1. Mo3TiSSe7 (Cm, #8), at 2 GPa: GFN1-xTB (tight binding) V/N 19.0 Å³ per atom
2. CSe2 (P42/mnm), at 4.5 GPa: HSE06+D3 V/N 23.0 Å³ per atom
3. ScB2C (Pmma): r2SCAN meta-GGA V/N 9.8 Å³ per atom
4. Ga2Ir2Mg (P4/mbm, #127), at 3 GPa: MACE-MPA-0 (machine-learned potential) V/N 15.2 Å³ per atom